First-principles data

Compound & Space group & Case & Theory & Remark & Result \\
\hline
MnCrTe2I & Pnma & - & r2SCAN+rVV10 & - & volume per atom 27.4 A^3/atom \\
Ni$_6$B$_2$P & P$\bar{6}$2m & - & r2SCAN meta-GGA & - & density 7.91 g/cm^3; formation energy with respect to competing phases 73 meV atom⁻¹; cohesive energy (E$_{coh}$) 5.16 eV/atom; density of states at the Fermi level 0.41 per eV per atom \\
InOF & Fddd & - & DFT (PBE) & - & formation enthalpy -1.98 eV/atom \\
LiBaInSb2 & I-4m2 & start: r²SCAN & GW (G0W0@r2SCAN) & - & calculated band gap 0.60 eV \\
Pt$_2$NiAl & P4/mmm & - & DFT (PBE) & - & maximum atomic magnetic moment μ$_{max}$ 0.49 μB; magnetic polarization J 0.14 T; magnitude of the spin polarisation of the Fermi-level density of states 28 %; min(E$_{non}$-FM) − E$_{FM}$ 11 meV per magnetic atom \\
Ba$_2$Cu(PO$_4$)$_2$ & C2/m & - & HSE06 hybrid DFT & - & calculated band gap 4.14 eV \\
magnesiocoulsonite (MgV$_2$O$_4$) & - & double counting: following, kelvin: 600 & PBEsol+DMFT at 600 K, paramagnetic & - & DMFT band gap in the paramagnetic phase 0.5 eV; largest PM-state long-lived site magnetic moment along one axis calculated with DMFT 1.9 μB; largest DMFT instantaneous local moment m$_{inst}$ along the spin quantisation axis 2.14 μB \\
Ba$_2$TiVO$_6$ & I4mm & - & r2SCAN+U & - & volume per atom 12.8 A^3/atom \\
LuSc$_2$Hf$_6$ & P6$_3$/mmc & - & r2SCAN meta-GGA & the magnetic order is undecided & total magnetic moment per atom 0.00 μ_B/atom \\
ScRu$_2$Sb & Fm$\bar{3}$m & - & r2SCAN+rVV10 & - & total magnetic moment per atom 0.00 μ_B/atom \\
K$_2$AgAsSe$_4$ & I$\bar{4}$2m & - & r2SCAN+rVV10 & - & density 4.46 g/cm^3; formation energy with respect to competing phases 19 meV atom⁻¹; cohesive energy (E$_{coh}$) 3.04 eV/atom \\
TlSbTeSe & Pm & - & r2SCAN+rVV10 & - & bulk modulus B 24 GPa; G-modulus 12 GPa; elastic modulus (E) 31 GPa \\